OH-terminated α-cristobalite SiO2(101) (4.9 single silanols/nm²), etch step (*O)3Si(OH) + HF(g) + NH3(g) → (*O)3SiF + H2O(g) + NH3(g) (HF replacing OH, with NH3 as the proton's relay), 1.63 nm² cell; rev-vdW-DF2//r2SCAN+rVV10 (remark: not checked against measurements; a proton is already shared or passed in the adsorbed state; other bonds change too); ΔEco-ads of the two molecules prior to reaction (negative means binding): -1.81 eV